DFT results

| crystal | case | method | remark | shortest adsorbate–surface H–Ga distance [Å] | largest adsorption-induced change in Si-H bond length [Å] | largest adsorption-induced change in Si-N bond length [Å] | largest adsorption-induced change in C-N bond length [Å] |
|---|---|---|---|---|---|---|---|
| SiH3(NiPr2)* on β-Ga2O3(010) fluorinated with 2.9 on-top and 8.7 bridging F per nm² | molecular adsorption, coverage 0.73 nm⁻² | r²SCAN+rVV10 | the surface is metastable, as it has a lower form; at best metastable, as a reacted form is lower in r2SCAN+rVV10 | 1.70 | 0.114 | -0.033 | 0.015 |